Task: estimate the PET-OMat-S (machine-learned potential) result for HfTaC2 [P4/nmm].
Answer: mean atomic volume 11.8 Å³/atom

Task: estimate the TASK result for a neutral Mg antisite on the Au site (8-fold site) in Sr3Mg4Au4 [No. 71] (33-atom cell).
Answer: density of states within about 0.4 eV of the Fermi energy 0.455 states/eV per atom

Task: estimate the HSE06 result for the (11-20) surface of LaYGa2Al2 [P-3m1] (6.4 Å film).
Answer: calculated electronic band gap 0.00 eV

Task: estimate the MS-B86bl result for the neutral Co vacancy in TiCo2B4 [No. 71] (35-atom cell, from the pure elements) (remark: doubtful: it includes the strain energy of another functional's geometry).
Answer: energy of formation 2.56 eV

Q: What does HSE06 give for W substituting for Ta in TaFeSi [Pnma] (1 in 8)?
A: The energy of substitution is 0.98 eV.

Q: What does rVV10 give for a 2D sheet of TaMo4S10 [No. 8] (2 layers)?
A: The work function Φ is 5.94 eV.

Task: estimate the r²SCAN result for YHfGe [No. 129].
Answer: density of states within about 0.4 eV of the Fermi energy 0.686 states/eV per atom

Task: estimate the r²SCAN result for the (11-20) surface of YScCu2Ga2 [P-3m1] (8.5 Å film).
Answer: density of states within about 0.2 eV of the Fermi energy 0.600 states/eV per atom

Task: estimate the SevenNet-0 (machine-learned potential) result for Pr2BiO2 [No. 139].
Answer: formation energy from the elements -2.57 eV atom⁻¹

Q: What does r²SCAN give for a Hf substitutional on Zr in Tl2PbZrSe4 [No. 15] (1 in 4)?
A: The energy of substitution is 0.12 eV.

Q: What does HSEsol give for Cr2GaN [No. 160]?
A: The magnetization M is 1.20 μB/atom.

Q: What does r²SCAN give for Pt3Au2Cu4 (100) [No. 12] (16.0 Å film)?
A: The density of states within about 0.2 eV of the Fermi energy is 0.455 states/eV per atom.

Task: estimate the r²SCAN result for a neutral native Mg interstitial in Mg2Cd4S5Se [No. 8] (36-atom cell).
Answer: largest displacement of a host atom 2.689 angstrom

Task: estimate the r²SCAN result for Sc substituting for Cd in chalcopyrite CdGeAs2 [I-42d] (1 in 10).
Answer: lattice parameter along the a axis 5.999 angstrom, cell parameter along the c axis 11.31 angstrom, mean distance between the dopant and its 4 nearest neighbours 2.648 angstrom and volume change per atom 0.780 %

Q: What does PET-OMat-S (machine-learned potential) give for a neutral Ni antisite on the Co site (next to 5 Co, 3 Ge, 3 Ni and 2 Si) in Co3NiSiGe [No. 31] (24-atom cell, from the pure elements)?
A: The energy of formation is -0.18 eV.

Task: estimate the r²SCAN result for BaSrPBr (11-20) [No. 160] (6.8 Å film).
Answer: surface energy γ 0.70 J/m2